[r²SCAN] LaNiAgGe2 [I-4m2]: calculated E_gap = 0.00 eV
[r²SCAN] Sc₆SnAs₂S₃ [#12]: calculated E_gap = 0.00 eV
[r²SCAN] Rh₃IrIn₄ [#123]: calculated E_gap = 0.00 eV
[HSE] Cs₂AgRuCl₆ [#225]: calculated E_gap = 2.10 eV
[HSE] BaSmCuTeSe₂ [#63] (remark: 4f levels left out): calculated E_gap = 1.42 eV
[HSE] Ti3S4 [Cmmm]: calculated E_gap = 0.00 eV
[r2SCAN+U] CeV₂F₈ [#12]: calculated E_gap = 0.00 eV
[r2SCAN+rVV10] CdSbI [#11]: calculated E_gap = 0.61 eV
[HSE] Ni₃PtO₆ [#146]: calculated E_gap = 0.27 eV
[HSE] EuY4S5 [R-3m]: calculated E_gap = 0.00 eV
[HSE] TbCrO₄ (terbium chromate(V)) [#98] (remark: 4f levels left out): calculated E_gap = 2.01 eV
[HSE] TlAg2InTe4 [I-4]: calculated E_gap = 0.47 eV
[r2SCAN+rVV10] BiCuSe₃ [#12]: calculated E_gap = 0.00 eV
[HSE] Na₃Cr(PO₄)₂ [#12]: calculated E_gap = 4.97 eV
[r²SCAN] TlTiHF₆ [#1]: calculated E_gap = 3.98 eV
[HSE] Ba₂AgO₂F [#166]: calculated E_gap = 4.08 eV